Calculated properties

Q: What does HSE06 on r2SCAN geometries give for a Ga atom (bonded to 4 O at 1.78 to 1.88 Å) in amorphous Ga-Zn-O with Ga:Zn = 2:1 (melt-quench model no. 4, without defects) (remark: such values missed their lab check; a learned potential made the glass)?
A: The nuclear quadrupole coupling constant C_Q of ⁷¹Ga is 30.1 MHz.

Q: What does r2SCAN meta-GGA give for a Ga atom (bonded to 4 O; 3.89 Å from the defect) at an O vacancy (charge 0; the missing O was bonded to 1 In and 2 Zn; nearest metals Zn at 1.6 Å, Zn at 1.6 Å, In at 2.1 Å, Zn at 2.8 Å and In at 3.0 Å) in amorphous oxide with a metal composition of In:Ga:Zn = 1:1:2 (remark: such values missed their lab check; a learned potential made the glass)?
A: The nuclear quadrupole coupling constant C_Q of ⁷¹Ga is -7.8 MHz and the EFG tensor asymmetry is 0.46.

Task: estimate the r2SCAN meta-GGA result for a Ga atom (bonded to 5 O; 3.47 Å from the defect) at an O vacancy (charge +2; the missing O was bonded to 4 Zn; nearest metals Zn at 2.4 Å, Zn at 2.5 Å, Zn at 2.7 Å, Zn at 2.8 Å and Zn at 3.2 Å) in amorphous Ga-Zn-O with Ga:Zn = 1:2 (remark: such values missed their lab check; a learned potential made the glass; the sign means little, as η is near 1).
Answer: nuclear quadrupole coupling constant C_Q of ⁷¹Ga 18.4 MHz and EFG tensor asymmetry 0.94

Q: What does r2SCAN meta-GGA give for a Ga atom (bonded to 4 O at 1.84 to 1.86 Å) in amorphous Ga-Zn-O with Ga:Zn = 5:1 (melt-quench model no. 6, without defects) (remark: such values missed their lab check; a learned potential made the glass)?
A: The nuclear quadrupole coupling constant C_Q of ⁷¹Ga is 16.5 MHz and the EFG tensor asymmetry is 0.15.

Q: What does r2SCAN meta-GGA give for a Ga atom (bonded to 4 O at 1.83 to 1.88 Å) (the higher in coupling of 2 such) in amorphous In-Ga oxide (In:Ga = 1:2) (defect-free, quenched sample 3) (remark: such values missed their lab check; a learned potential made the glass)?
A: The nuclear quadrupole coupling constant C_Q of ⁷¹Ga is 6.6 MHz and the EFG tensor asymmetry is 0.14.

Task: estimate the LAK on r2SCAN geometries result for a Ga atom (bonded to 4 O; 1.86 Å from the defect) at an O vacancy (charge +2; the missing O was bonded to 3 Ga; nearest metals Ga at 1.9 Å, Ga at 2.1 Å, Ga at 2.4 Å, Ga at 3.3 Å and Ga at 3.3 Å) in amorphous In-Ga-Zn oxide (In:Ga:Zn = 1:3:2) (remark: such values missed their lab check; a learned potential made the glass; includes a lasting rearrangement of the glass).
Answer: nuclear quadrupole coupling constant C_Q of ⁷¹Ga 26.8 MHz

Q: What does LAK on r2SCAN geometries give for a Ga atom (bonded to 4 O and 1 H; to 5 O without the defect; 2.07 Å from the defect) at an O vacancy holding one H (charge +1; as H on metal; the missing O was bonded to 2 In and 2 Ga; nearest metals Ga at 2.1 Å, In at 2.2 Å, Ga at 2.4 Å, In at 2.9 Å and In at 3.4 Å) in amorphous In-Ga-O with In:Ga = 1:1 (remark: such values missed their lab check; a learned potential made the glass; the structure isn't a minimum in HSE06)?
A: The nuclear quadrupole coupling constant C_Q of ⁷¹Ga is 17.6 MHz.

Task: estimate the HSE06 on r2SCAN geometries result for a Ga atom (bonded to 5 O at 1.84 to 2.08 Å) in amorphous oxide with a metal composition of In:Ga:Zn = 1:4:1 (melt-quench model no. 8, without defects) (remark: such values missed their lab check; a learned potential made the glass).
Answer: nuclear quadrupole coupling constant C_Q of ⁷¹Ga -18.1 MHz

Task: estimate the LAK on r2SCAN geometries result for a Ga atom (bonded to 5 O; 3.65 Å from the defect) at an O vacancy holding one H (charge +1; as H on metal; the missing O was bonded to 3 Ga; nearest metals Ga at 1.7 Å, Ga at 1.9 Å, Ga at 2.8 Å, Ga at 2.9 Å and Ga at 3.2 Å) in glassy Ga2O3 (remark: such values missed their lab check; a learned potential made the glass).
Answer: nuclear quadrupole coupling constant C_Q of ⁷¹Ga -13.7 MHz

Q: What does r2SCAN meta-GGA give for a Ga atom (bonded to 5 O; 2.19 Å from the defect) at an O vacancy holding one H (charge -1; as H on metal; the missing O was bonded to 3 Ga; nearest metals Ga at 1.7 Å, Ga at 1.8 Å, Ga at 2.2 Å, In at 3.2 Å and Ga at 3.4 Å) in amorphous In-Ga-O with In:Ga = 1:5 (remark: such values missed their lab check; a learned potential made the glass; metals trap two of the electrons, and in HSE06 such forms are almost never as stable as charge +1; the sign means little, as η is near 1)?
A: The nuclear quadrupole coupling constant C_Q of ⁷¹Ga is -10.3 MHz and the EFG tensor asymmetry is 0.94.

Q: What does LAK on r2SCAN geometries give for a Ga atom (bonded to 4 O; 3.27 Å from the defect) at an O vacancy (charge +2; the missing O was bonded to 4 Zn; nearest metals Zn at 2.3 Å, Zn at 2.5 Å, Zn at 2.7 Å, Zn at 2.7 Å and Ga at 3.3 Å) in amorphous Ga-Zn-O with Ga:Zn = 1:1 (remark: such values missed their lab check; a learned potential made the glass)?
A: The nuclear quadrupole coupling constant C_Q of ⁷¹Ga is -16.7 MHz.

Q: What does r2SCAN meta-GGA give for a Ga atom (bonded to 4 O; 3.59 Å from the defect) at an O vacancy with one H 2.9 Å away (charge -1; as H on metal; the missing O was bonded to 1 In and 2 Ga; the metals nearest to the vacant site are Ga at 1.4 Å, Ga at 1.6 Å, In at 2.2 Å, Ga at 2.8 Å and Ga at 3.5 Å) in amorphous oxide with a metal composition of In:Ga:Zn = 2:3:1 (remark: such values missed their lab check; a learned potential made the glass; metals trap two of the electrons, and in HSE06 such forms are almost never as stable as charge +1)?
A: The nuclear quadrupole coupling constant C_Q of ⁷¹Ga is 20.4 MHz and the EFG tensor asymmetry is 0.66.